Within r²SCAN, MoB3 (space group R-3m, No. 166) (remark: metallic, and in good metals electrons carry most of the heat) is found to have a carrier thermal conductivity at room temperature according to the Wiedemann–Franz law of 38 W/mK, a bulk modulus divided by modulus of rigidity of 1.20, a longitudinal elastic wave velocity (vl) of 10.1 km s⁻¹, a transverse sound velocity of 6.33 km s⁻¹, an average sound velocity of 6.97 km s⁻¹, a T_Debye of 993 K and a minimum lattice thermal conductivity κ_min of 2.9 W/mK.
Ra2MnB6O12 (space group R-3, No. 148) was studied in r²SCAN+U shifted to the HSE06 gap, where its optical absorption edge at 1 μm⁻¹ (direct transitions only) equals 6.01 eV, its theoretical absorption threshold measured from the band-gap energy equals 1.13 eV, its optical absorption edge at 10 μm⁻¹ (direct transitions only) equals 7.70 eV, its direct contribution to the absorption coefficient at 589 nm equals 0.00 per μm and its maximum theoretical PV efficiency for a 0.5-micrometer-thick absorber (direct absorption only) equals 0.0 %.
SrLaAuS3 (space group Cmcm, No. 63) was studied in r²SCAN + spin-orbit coupling, where its r²SCAN bandgap including SOC equals 1.90 eV.
TiFe2Al5 (space group I4/mmm) was studied in r²SCAN, where its reflectance at a wavelength of 450 nm equals 52 %, its reflectance at a wavelength of 550 nm equals 54 %, its reflectance at a wavelength of 633 nm equals 56 % and its reflectance at a wavelength of 650 nm equals 56 %.